Formula; Space group; Method; ρ_calc [g/cc]; ΔE vs. competing phases [meV per atom]; Cohesion energy [eV atom⁻¹]; DOS at E_F [per eV per atom]
Fe₂CoAl; #129; r²SCAN; 6.98; 32; 4.67; 0.44